Calculated properties

We ran vdW-DF3-opt2 on L12 Pd3Sn (Pm-3m) (remark: doubtful: it includes the strain energy of another functional's geometry) and found that its formation energy is -0.51 eV per atom.
We ran GGA-PBEsol on trigonal silver aluminum gallium sulfide (Ag₂AlGaS₄) (P3m1, #156) ((3,3) superlattice) and found that its hole mass (harmonic mean over directions) is 0.695 m_e.
When InBiTe2 (R-3m) is calculated with r²SCAN, the formation energy is -0.29 eV per atom.
When monoclinic MgCdZnHgSe₄ (Pm, #6) ((2,2) superlattice) is calculated with HSE (remark: doubtful), the hole mass (harmonic mean over directions) is 0.336 m_e.
We ran LDA on a 2D form of Co₂AsTe₂ (bilayer, one layer rotated by 180°, Te directly above Co) and found that its work function is 4.83 eV.
When tetragonal strontium magnesium arsenide (SrMg₂As₂) (I4/mmm, #139) is calculated with HSE, the volume is 24.3 Å³ per atom.
When zinc-blende boron phosphide (F4̄3m, #216) is calculated with DD-PBE0, the calculated band gap is 1.81 eV. In the lab, it shows a band gap of 2.1 eV (indirect).
We ran HSE on RbScSeS (Pc) (2 + 2 superlattice) (remark: doubtful) and found that its electron effective mass is 0.72 electron masses.